First-principles data

## CuBaSi2P3 [P2_1/m, no. 11], H interstitial
r2SCAN with HSE06 band edges results
remark: further charges may be stable
(+/-) transition level above the valence band: 0.92 eV
(+/-) transition level below the conduction band: 0.22 eV

## Ta0.5Mn0.5B2 [P6/mmm], random alloy
r²SCAN results
average first-neighbour Ta–B interatomic distance: 2.42 Å
average first-neighbour Mn–B interatomic distance: 2.39 Å

## D022 Al3Ti [I4/mmm, no. 139], W in dilute solid solution
r²SCAN results
remark: it replaces Ti
enthalpy of dissolution per solute atom at saturation: -0.24 eV
solute relaxation volume: -4.8 Å³ per solute atom

## TiSn2O4 [P42/mbc], (110) surface, ending in Sn over O, from the bulk band edges
r²SCAN results
CBM depth below vacuum: 3.50 eV

## MgCdSi2As4 [I-4], Si on Mg's site
r2SCAN with HSE06 band edges results
zero-phonon energy for electron capture at a centre of charge +2: 0.96 eV
structural relaxation energy after a defect of charge +2 captures an electron: 0.28 eV
⟨ħω⟩ (e⁻ capture, initial q = +2): 25 meV
lower bound on the Huang–Rhys factor S for electron capture in charge state +2: 11.1
classical barrier for nonradiative electron capture in the +2 charge state: 0.42 eV
luminescence band maximum for radiative capture of an electron by the defect with charge +2: 0.68 eV

## BeZnTe2 [Pmn2_1, no. 31], (010) slab, terminated by BeTe over BeTe, from the bulk band edges
r2SCAN+rVV10 results
CBM depth below vacuum: 3.18 eV

## Pt3Mg2O8 [C2/m, no. 12], vacant O site, lattice site 4i, frac. coords [0.1, 0, 0.36]
r2SCAN with HSE06 band edges results
remark: further charges may be stable
spectral width of the emission at T = 300 K (h⁺ capture, initial q = -1): 0.40 eV

## Bi2SeS2 [Immm], (011) surface, ending in S over Bi
r2SCAN+rVV10 results
change in distance of the outermost S atoms from the slab midplane on relaxation: 0.04 Å

## Bi2Sr2O2Se3 [C2/m, no. 12], N substitutional on O
r2SCAN with HSE06 band edges results
emission FWHM at 300 K for electron capture in charge state 0: 0.40 eV

## orthorhombic Mo2ZrO8, (120) slab, terminated by O over O, O (out of MoO), a half-occupied layer of O, MoO, Mo (out of MoO), Zr and O
r²SCAN results
change in distance of the outermost O atoms from the slab midplane on relaxation: -0.55 Å

## HgSe1−xTex (x = 0.881) [P3_221, no. 154], random solid solution
HSE06 results
theoretical band gap in the presence of spin-orbit coupling: 0.96 eV
theoretical smallest direct gap: 1.22 eV
theoretical bandgap bowing coefficient b: 0.15 eV

## MgO, Li–Li defect pair (Li_Mg–Li_Mg)
r²SCAN results
lowest energy found at a separation of 4.21 Å relative to the nearest-neighbor pair (charge state -2): -0.09 eV

## hcp Re [P63/mmc], dilute Si solute
r²SCAN results
remark: it replaces Re
impurity solution energy relative to its pure element: -0.09 eV
enthalpy of dissolution per solute atom at saturation: 0.67 eV
solute relaxation volume: -1.7 Å³ per solute atom
strongest solute–vacancy binding energy among neighboring sites: 0.30 eV

## TbCu4Au [F-43m], (100) surface, ending in half a plane of Au over 2 Cu
r²SCAN results
surface energy per unit area: 1.54 J/m2

## K3CO3F [R-3c, no. 167], H interstitial, at the allowed chemical potentials that minimize its formation energy
r2SCAN with HSE06 band edges results
formation energy E_f of the defect with charge +1 for a Fermi level at the top of the valence band: -0.84 eV
formation energy E_f of the defect with charge 0 for a Fermi level at the top of the valence band: 3.14 eV
formation energy E_f of the defect with charge -1 for a Fermi level at the top of the valence band: 5.69 eV

## InNiTh [P-62m, no. 189], (0001) slab, terminated by Th3Ni over Ni2In3 and, on the other side, terminated by Ni2In3 over Th3Ni
r²SCAN results
mean specific surface energy: 1.55 J/m2
average tensile surface stress (τ11 + τ22)/2: 2.2 N/m

## Mg2SrS3 [P-3m1, no. 164], Mg-on-Sr antisite
DD-RSH-CAM results
(2+/0) transition level above the valence band: 0.77 eV
(2+/0) transition level below the conduction band: 3.42 eV

## AlZnAsS [R3m, no. 160], (11-20) slab, terminated by AlZnAsS over AlZnAsS, from the bulk band edges
HSE06 results
CBM depth below vacuum: 3.58 eV

## PtErSb [F-43m, no. 216], (100) slab, terminated by Pt over ErSb, from the bulk band edges
HSE06 results
remark: 4f levels left out
CBM depth below vacuum: 3.55 eV

## Zn3Ni2Ge [Fd-3m, no. 227], (111) slab, terminated by a half-occupied layer of Ge over 3 Zn
r²SCAN results
change in distance of the outermost Ge atoms from the slab midplane on relaxation: 0.14 Å

## CdCuAgGeSe4 [I-4, no. 82], (101) slab, terminated by a half-occupied layer of Cd over Se, from the bulk band edges
HSE06 results
VBM depth below vacuum: 5.55 eV

## cubic RbCdF3 [Pm-3m], (100) surface, ending in half a plane of RbF over CdF2, from the bulk band edges
r²SCAN results
CBM depth below vacuum: 2.35 eV

## Al2BaSi2 [I4/mmm, no. 139], (103) slab, terminated by Al over Si
r²SCAN results
change in distance of the outermost Al atoms from the slab midplane on relaxation: -0.10 Å

## orthorhombic ZnSiN2 [Pna21], (010) surface, ending in N over ZnSi, from the bulk band edges
HSE06 results
VBM depth below vacuum: 7.13 eV

## GaPtSc [Pnma, no. 62], (210) slab, terminated by Pt over Sc
r²SCAN results
mean of the two principal surface stresses (tension positive): 1.6 N/m

## BaSrAuO3 [C2/m], (100) surface, ending in 2 O over BaSr
r²SCAN results
change in distance of the outermost O atoms from the slab midplane on relaxation: 0.00 Å

## monoclinic ZrO2 [P2_1/c, no. 14], Cr hopping between interstitial positions, 3+ charge state, unpaired electrons: 3
r²SCAN results
ΔEm ([1 0 1] direction): 2.28 eV
migration barrier ΔEm in all three dimensions (upper limit): 2.90 eV

## C15H13F [Cc, no. 9], O substitutional on F
r2SCAN+rVV10 with HSE06 band edges results
(0/-) acceptor level above the valence band: 2.50 eV
(0/-) acceptor level below the conduction band: 1.72 eV

## KNO3 [R3m, no. 160], (11-20) slab, terminated by O over KNO
r²SCAN results
theoretical surface electronic gap: 3.44 eV

## Cu2O3 [Fdd2, no. 43], Ho substitutional on Cu
r2SCAN with HSE06 band edges results
non-4f unpaired-electron count for net charge +1: 1
non-4f unpaired-electron count for net charge 0: 0.00

## UPt3Rb2S6 [Fmmm, no. 69], (011) slab, terminated by 2 S over RbS
r²SCAN results
theoretical surface electronic gap: 0.18 eV

## VScO4 [Cmcm, no. 63], F substitutional on O, Wyckoff position 8f (0, 0.24, 0.04), at the chemical potential limit most favorable to the defect
r2SCAN with HSE06 band edges results
remark: further charges may be stable
E_form (EF at midgap): 0.02 eV